Calculated properties

the Ga2AsSb/Ga2In2As3Sb heterostructure with a cation-first interface and +2.5% strain in Ga2In2As3Sb was studied in VASP (PBE) (remark: positive if it keeps its carrier in the second material), where its VBM offset equals -0.151 eV and its ΔE_CB equals 0.166 eV.